## He–Cu pair (neutral atoms, isolated), lowest electronic state found, relative to the separate atoms
scalar-relativistic r2SCAN results
remark: not checked against measurements
interatomic potential at 0.6 Å: 70.19 eV
interatomic potential at 0.7 Å: 41.32 eV
interatomic potential at 0.8 Å: 24.38 eV
interatomic potential at 0.9 Å: 14.34 eV
interatomic potential at 1 Å: 8.424 eV
interatomic potential at 1.1 Å: 4.983 eV

## Si–Mn pair (neutral atoms, isolated), lowest electronic state found, relative to the separate atoms
scalar-relativistic r2SCAN results
remark: not checked against measurements
interatomic potential at 0.45 Å: 976.9 eV
interatomic potential at 0.5 Å: 723.8 eV
interatomic potential at 0.6 Å: 425.0 eV
interatomic potential at 0.7 Å: 265.0 eV
interatomic potential at 0.8 Å: 163.3 eV
interatomic potential at 0.9 Å: 98.28 eV

## Se–La pair (neutral atoms, isolated), lowest electronic state found, relative to the separate atoms
scalar-relativistic ωB97M-V results
remark: not checked against measurements
interatomic potential at 0.7 Å: 915.5 eV
interatomic potential at 0.8 Å: 550.7 eV
interatomic potential at 0.9 Å: 345.6 eV
interatomic potential at 1 Å: 226.9 eV
interatomic potential at 1.1 Å: 153.0 eV
interatomic potential at 1.2 Å: 103.9 eV

## an isolated pair of neutral Ru and Te atoms, lowest electronic state found, relative to the separate atoms
scalar-relativistic Hartree-Fock results
remark: not checked against measurements
interatomic potential at 0.35 Å: 8768.4 eV
interatomic potential at 0.4 Å: 6045.4 eV
interatomic potential at 0.45 Å: 4366.2 eV
interatomic potential at 0.5 Å: 3252.7 eV
interatomic potential at 0.6 Å: 1865.7 eV
interatomic potential at 0.7 Å: 1075.6 eV